Calculated properties

formula  space group  functional  remark  ΔE_f [eV per atom]
Hf5CoSn3  P6_3/mcm, No. 193  PBE  -  -0.4
CaMn2Ga3  Cmcm, No. 63  PBE  -  -0.2
Ti3Ta2Al11  P4mm, No. 99  PBE  doubtful: it includes the strain energy of another functional's geometry  -0.3
In3GaAsSb3  Pmm2, No. 25  WC  doubtful: it includes the strain energy of another functional's geometry  -0.1